{"compound": "Br4CuGa", "system": "2D slab, +1% biaxial strain in its plane", "method": "optB88-vdW", "electron affinity [eV]": 5.19}
{"compound": "Ga3H2P3", "system": "2D slab", "method": "PBE", "remark": "doubtful", "electron affinity [eV]": 2.11}
{"compound": "PbTe", "system": "2D slab", "method": "WC", "electron affinity [eV]": 4.27}
{"compound": "ordered HfS0.5Se1.5", "system": "2D slab, on the lattice of Pt2SSe3", "method": "PBE+D3(BJ)", "electron affinity [eV]": 5.09}
{"compound": "MoO3", "system": "2D slab", "method": "LDA", "electron affinity [eV]": 6.96}
{"compound": "Al2As3Bi2I3", "system": "2D slab", "method": "HSE06", "remark": "doubtful", "electron affinity [eV]": 4.08}
{"compound": "Al2S4Zn", "system": "2D slab", "method": "revPBE", "electron affinity [eV]": 3.37}
{"compound": "AuAlSe2", "system": "sheet, +1.5% biaxial strain in its plane", "method": "RPBE", "remark": "doubtful", "electron affinity [eV]": 4.63}
{"compound": "Bi3ScSe3Te3", "system": "2D slab", "method": "PBE", "remark": "doubtful", "electron affinity [eV]": 5.02}
{"compound": "Sb2SeTe2", "system": "2D slab, +0.5% biaxial strain in its plane", "method": "PBE", "electron affinity [eV]": 4.47}
{"compound": "ordered Hf0.5Zr0.5NBr", "system": "2D slab, +1.5% uniaxial strain in its plane, at right angles to a shortest lattice vector", "method": "PBEsol", "electron affinity [eV]": 4.46}
{"compound": "ZrS2", "system": "sheet, on the lattice of SnS2", "method": "r2SCAN", "electron affinity [eV]": 5.25}